With rev-vdW-DF2, we obtain for the transition state for F penetration into the Mo(111) surface (1.9 F atoms per nm², between the lowest-energy site up to 2.15 Å below the surface and the lowest-energy site 2.15–4.3 Å below it) a Δz of F from the topmost clean-surface atoms (positive outward) of -3.20 Å, a shortest d(F–Mo) of 1.99 Å and a Bader net atomic charge Q(F) of -0.82 e.
With rev-vdW-DF2, we obtain for the transition state for diffusion of F into the Mo/Si-terminated tetragonal MoSi2(110) surface (1.9 F nm⁻², linking the most stable surface site with the most stable site at a depth of 2.15–4.3 Å) (remark: the saddle leads to a state with a displaced host atom) a Δz of F from the topmost clean-surface atoms (positive outward) of -2.79 Å, a shortest d(F–Si) of 1.86 Å, a shortest d(F–Mo) of 2.16 Å and a Bader net atomic charge Q(F) of -0.90 e.